Simulation summary

According to DFT-r2SCAN, tetragonal AgPt₄ (I4/mmm) has a N_5d(EF) of Pt in states/(eV·Pt atom) of 1.28 and a N_4d(EF) of Ag in states/(eV·Ag atom) of 0.13.
At the DFT-r2SCAN level, hexagonal In₃AuCa₃Si₂ (P6̄2m) shows an optical reflectivity R at 450 nm of 58 %, an optical reflectivity R at 550 nm of 61 %, an optical reflectivity R at 633 nm of 56 % and an optical reflectivity R at 650 nm of 54 %.
According to r²SCAN+U+rVV10, hexagonal NiFrCl₃ (P6₃/mmc) has a largest spin magnetic moment in an atom-centered sphere of 1.67 Bohr magnetons and an energy of the lowest competing magnetic order relative to the lowest altermagnetic order of -0.2 meV per magnetic atom.
At the DFT-r2SCAN level, Hf2VAuN (P4/mmm) shows a Drude plasma frequency of 3.29 eV, an rms band velocity at the Fermi level of 4.54 ×10⁵ m/s, a λ × ρ0 of 22.1 ×10⁻¹⁶ Ω m², a smallest intraband plasma frequency of 3.27 eV, a plasma frequency along the direction where it is highest of 3.34 eV and a resistivity–mean free path product along the best axis of 19.4 ×10⁻¹⁶ Ω m².
At the DFT-HSE06 level, monoclinic NpCuSrSe₄ (P2₁/m) shows a calculated band gap of 0.0 eV.
According to DFT-r2SCAN, WMn2B4 (Immm) has an unscreened free-electron (Drude) plasma energy of 4.67 eV, a lowest unscreened intraband plasma energy over electric-field directions of 4.20 eV, a solar absorptance αs (opaque) of 42 %, a visible transmittance T_vis at a film thickness of 10 nm of 22 %, a bandwidth of hyperbolic dispersion of 0.00 eV and an average interband ε₂ between 800 and 2500 nm of 36.
According to r²SCAN+rVV10, trigonal Cs₃Sb₂Cl₉ (P3̄m1) has a first-neighbor distance r(Sb–Cl) of 2.51 Å and a first-neighbor distance r(Cs–Cl) of 3.70 Å.
According to r²SCAN+rVV10, triclinic C₈H₁₇ClF₂N₃O₂P (P1̄) has a density of states effective mass for electrons of 13 m₀, a conduction-band effective DOS at room temperature of 1.1e+21 cm⁻³, an E_CB2 − E_CB1 of 0.00 eV, a valence-band hole effective mass of 40 m₀, a density of states effective mass of holes of 17 m₀ and a valence-band effective DOS at room temperature of 1.7e+21 cm⁻³.